Relaxed structures from a DFT study of the reaction NH3(g) + CH3* → NH2* + CH4(g) (exchange with a surface group; the molecule's H atom bonds to the surface group's C atom, and the rest of the molecule stays on the surface) at a surface Ga atom on otherwise clean GaN(10-10), with one Si atom in the nearest like top site that isn't bonded to the site

They can include metastable forms and reference structures, such as a clean host or a free molecule. Learned potentials proposed many of the starting structures, and made any amorphous part.

A slab (CGa47H23N49Si, net moment 1 μB), relaxed in r2SCAN+rVV10 with the first 48 atoms held:
121
Lattice="12.7076 0 0 0 10.3482 0 0 0 25" pbc="T T F"
H 0 4.658 6
H 3.177 4.658 6
H 6.354 4.658 6
H 9.531 4.658 6
H 0 9.832 6
H 3.177 9.832 6
H 6.354 9.832 6
H 9.531 9.832 6
H 0 2.281 6.529
H 3.177 2.281 6.529
H 6.354 2.281 6.529
H 9.531 2.281 6.529
H 0 7.455 6.529
H 3.177 7.455 6.529
H 6.354 7.455 6.529
H 9.531 7.455 6.529
Ga 0 0 7.483
Ga 3.177 0 7.483
Ga 6.354 0 7.483
Ga 9.531 0 7.483
N 0 1.949 7.483
N 3.177 1.949 7.483
N 6.354 1.949 7.483
N 9.531 1.949 7.483
Ga 0 5.174 7.483
Ga 3.177 5.174 7.483
Ga 6.354 5.174 7.483
Ga 9.531 5.174 7.483
N 0 7.123 7.483
N 3.177 7.123 7.483
N 6.354 7.123 7.483
N 9.531 7.123 7.483
Ga 1.589 2.587 8.4
Ga 4.765 2.587 8.4
Ga 7.942 2.587 8.4
Ga 11.119 2.587 8.4
N 1.589 4.536 8.4
N 4.765 4.536 8.4
N 7.942 4.536 8.4
N 11.119 4.536 8.4
Ga 1.589 7.761 8.4
Ga 4.765 7.761 8.4
Ga 7.942 7.761 8.4
Ga 11.119 7.761 8.4
N 1.589 9.71 8.4
N 4.765 9.71 8.4
N 7.942 9.71 8.4
N 11.119 9.71 8.4
N 1.6 1.928 10.214
N 4.746 1.921 10.227
N 7.934 1.93 10.226
N 11.135 1.924 10.232
Ga 1.589 5.135 10.233
Ga 4.769 5.147 10.226
Ga 7.943 5.128 10.245
Ga 11.115 5.142 10.24
N 1.589 7.096 10.212
N 4.756 7.109 10.224
N 7.942 7.094 10.223
N 11.128 7.106 10.225
Ga 1.588 10.32 10.229
Ga 4.762 10.308 10.243
Ga 7.943 10.313 10.245
Ga 11.122 10.305 10.245
Ga 0.033 2.601 11.111
Ga 6.322 2.569 11.137
Ga 9.534 2.585 11.103
N 3.197 4.518 11.13
N 12.703 4.529 11.136
Ga 0.026 7.743 11.145
Ga 3.149 7.752 11.138
Ga 6.351 7.765 11.101
Ga 9.537 7.755 11.11
Ga 3.172 2.582 11.159
N 6.34 4.516 11.158
N 9.53 4.522 11.168
N 0.015 9.694 11.165
N 3.16 9.698 11.164
N 6.353 9.697 11.159
N 9.533 9.693 11.163
N 0.115 1.942 13.011
N 6.312 1.923 12.992
N 9.551 1.898 12.996
N 3.073 1.958 13.034
Ga 3.13 5.101 12.987
Ga 6.386 5.121 13.022
N 3.151 7.048 12.989
N 0.028 7.059 12.999
N 6.351 7.069 13.001
N 9.535 7.075 13.01
Ga 3.183 10.333 13.026
Ga 12.698 10.313 13.029
Ga 0.01 5.108 13.052
Ga 9.537 5.122 13.098
Ga 6.352 10.324 13.077
Ga 9.536 10.298 13.085
Ga 7.927 2.697 13.617
Ga 11.155 2.706 13.618
Ga 4.734 7.891 13.587
Ga 7.941 7.9 13.632
Ga 11.151 7.88 13.626
N 1.591 4.299 13.699
Si 1.598 2.612 13.804
N 4.746 9.682 13.846
N 4.753 4.485 13.85
N 7.934 4.496 13.89
N 11.136 4.495 13.884
N 1.59 9.631 13.864
N 7.939 9.692 13.887
N 11.14 9.686 13.875
Ga 4.743 2.519 14.038
Ga 1.592 7.677 14.048
H 4.741 4.819 14.815
H 1.577 10.066 14.79
N 1.55 1.901 15.388
H 2.404 1.975 15.928
C 4.862 2.016 15.931
H 0.79 2.217 15.978
H 4.467 1.014 16.102
H 5.916 1.998 16.225
H 4.358 2.731 16.586
